First-principles data

When In2GeSb2 (space group C2/m) is calculated with r2SCAN+rVV10, the net magnetization is 0.00 μB per atom.
We ran r2SCAN meta-GGA on La2Mn3CuGe4 (space group P-4m2, no. 115) (remark: the magnetic order is undecided) and found that its net magnetization is 0.00 μB per atom.
We ran r2SCAN meta-GGA on BaCu4S4 (space group I4/m) and found that its E_form is -0.76 eV atom⁻¹.
We ran r2SCAN meta-GGA on LaCo2H6 (space group Cmmm) and found that its E_form is -0.36 eV atom⁻¹.
When ZrAl2Ge (space group I-4m2, no. 119) is calculated with r2SCAN meta-GGA, the net magnetization is 0.00 μB per atom.
When La2Rh2Sn (space group C2/c, no. 15) is calculated with r2SCAN meta-GGA, the E_form is -0.88 eV atom⁻¹.
We ran r2SCAN meta-GGA on CuGa2AsTe2 (space group I-4m2, no. 119) and found that its bulk modulus is 60 GPa.
When Mn3O4 (space group I41/amd) is calculated with r2SCAN meta-GGA, the bulk modulus is 143 GPa. As measured, it has a bulk modulus of 137 GPa (hausmannite, powder, isothermal, K' assumed 4, diamond anvil cell XRD).
We ran r2SCAN+rVV10 on CuVAs2S6 (space group P1, no. 1) and found that its bulk modulus is 44 GPa.
We ran r2SCAN meta-GGA on La2IrO6 (space group P21/c, no. 14) and found that its largest atomic magnetic moment is 1.11 μB, its μ_0M_s is 0.00 T and its energy by which FM order is favored over the best competing order is -21 meV per magnetic atom.
When Ag2BeSnS4 (space group I-42m, no. 121) is calculated with r2SCAN+rVV10, the E_form is -0.51 eV atom⁻¹.
When BaTi2O5 (space group Pnma, no. 62) is calculated with r2SCAN+U, the calculated Eg (direct) is 3.69 eV.